compound	space group	case	functional	result
vanadium disulfide	-	two-dimensional (2D) nanosheet	revPBE	density of states within about 0.2 eV of the Fermi level 0.828 states/eV per atom
Sr3Sb4	Fdd2	-	r2SCAN	computed band gap 0.50 eV